Simulation summary

formula & space group & functional & density of states within about 0.2 eV of the Fermi level [states/eV per atom] \\
\hline
Li2CuAlAs2 & R3m & DFT-PBEsol & 0.065 \\